First-principles data

## fluorinated wurtzite ZnO(10-10), with 11.9 F per nm², surface Zn atom (bonded to 2 F and O, and to Cl of the adsorbate; 0.1 Å below the adsorbate-free surface's top heavy atom; one of 2 alike) beside reacted SiHCl3 (split into Cl2HSi (on O) and Cl (on Zn)), coverage 0.75 per nm²
r2SCAN+rVV10 results
remark: the surface is metastable, as it has a lower form; other products may be lower
shortest bond length Zn-F: 1.90 Å
longest bond length Zn-F: 1.92 Å
bond length Zn-O: 1.98 Å
bond length Zn-Cl (to the adsorbate): 2.28 Å